First-principles data

HSE06 gives trigonal F6Hg3SnTe2 (P-3m1) a calculated electronic band gap of 3.3 eV.
HSE06 predicts that triclinic Fe2O24P6TeTi3 (P1) has a calculated electronic band gap of 1.7 eV.
HSE06 gives monoclinic CCeNa2O7P (P21/m) a calculated electronic band gap of 4.5 eV.
HSE06 predicts that triclinic Co2F5 (P-1) has a calculated electronic band gap of 1.9 eV.
r2SCAN predicts that tetragonal Ge2Ni9S2 (I-4m2) has a calculated electronic band gap of 0.0 eV.
r2SCAN gives RbUIrO6 (Imma) a calculated electronic band gap of 0.1 eV.
Experimentally, NbS3 (type II, P21/m) has a band gap of 0.38 eV (Peierls (CDW) gap 2Δ, below the Peierls transition, resistivity). HSE06 gives monoclinic NbS3 (P21/c) a calculated electronic band gap of 1.1 eV.
HSE06 predicts that tetragonal O5Se2Ti2Y2 (I4/mmm) has a calculated electronic band gap of 1.3 eV.
HSE06 gives orthorhombic La3O7Te (Cmcm) a calculated electronic band gap of 0.0 eV.
r2SCAN predicts that Ca4La2As3O2 (I4/mmm) has a calculated electronic band gap of 0.0 eV.
HSE06 predicts that hexagonal AgNb3S6 (P63/mcm) has a calculated electronic band gap of 0.0 eV.
HSE06 predicts that FrBa2Co2F9 (R3m) has a calculated electronic band gap of 5.1 eV.